Calculated properties

According to DFT-r2SCAN, K3BaCu7S6 (C2/m) has a vibrational free energy (50 K) of 29 meV/atom, a vibrational free energy (100 K) of 24 meV/atom, a vibrational free energy (200 K) of 3 meV/atom, a vibrational free energy (298 K) of -29 meV/atom, a vibrational free energy (600 K) of -171 meV/atom and a vibrational free energy (1000 K) of -419 meV/atom.

According to r2SCAN+U, Fe3Al2Si3O12 (Cc) has a vibrational free energy (50 K) of 86 meV/atom, a vibrational free energy (100 K) of 86 meV/atom, a vibrational free energy (200 K) of 79 meV/atom, a vibrational free energy (298 K) of 67 meV/atom, a vibrational free energy (600 K) of -2 meV/atom and a vibrational free energy (1000 K) of -147 meV/atom.

According to r2SCAN+U, AgNiInF6 (P-31c, no. 163) has a vibrational free energy (50 K) of 45 meV/atom, a vibrational free energy (100 K) of 42 meV/atom, a vibrational free energy (200 K) of 26 meV/atom, a vibrational free energy (298 K) of 2 meV/atom, a vibrational free energy (600 K) of -114 meV/atom and a vibrational free energy (1000 K) of -326 meV/atom.

According to r2SCAN+rVV10, ammonium tetrafluoroaluminate (P42/mbc, no. 135) has a vibrational free energy (50 K) of 176 meV/atom, a vibrational free energy (100 K) of 175 meV/atom, a vibrational free energy (200 K) of 169 meV/atom, a vibrational free energy (298 K) of 158 meV/atom, a vibrational free energy (600 K) of 97 meV/atom and a vibrational free energy (1000 K) of -26 meV/atom.

According to DFT-r2SCAN, B19 MoIr (Pmma, no. 51) has a vibrational free energy (50 K) of 31 meV/atom, a vibrational free energy (100 K) of 28 meV/atom, a vibrational free energy (200 K) of 11 meV/atom, a vibrational free energy (298 K) of -17 meV/atom, a vibrational free energy (600 K) of -147 meV/atom and a vibrational free energy (1000 K) of -378 meV/atom.

At the r2SCAN+rVV10 level, Ba3As2O (Pbam) shows a vibrational free energy (50 K) of 23 meV/atom, a vibrational free energy (100 K) of 16 meV/atom, a vibrational free energy (200 K) of -11 meV/atom, a vibrational free energy (298 K) of -49 meV/atom, a vibrational free energy (600 K) of -210 meV/atom and a vibrational free energy (1000 K) of -483 meV/atom.

At the r2SCAN+rVV10 level, CaIn2Te4 (I422, no. 97) shows a vibrational free energy (50 K) of 17 meV/atom, a vibrational free energy (100 K) of 8 meV/atom, a vibrational free energy (200 K) of -24 meV/atom, a vibrational free energy (298 K) of -67 meV/atom, a vibrational free energy (600 K) of -245 meV/atom and a vibrational free energy (1000 K) of -541 meV/atom.

At the DFT-r2SCAN level, Ru4Si3 (Pnma, no. 62) shows a vibrational free energy (50 K) of 44 meV/atom, a vibrational free energy (100 K) of 42 meV/atom, a vibrational free energy (200 K) of 30 meV/atom, a vibrational free energy (298 K) of 8 meV/atom, a vibrational free energy (600 K) of -99 meV/atom and a vibrational free energy (1000 K) of -300 meV/atom.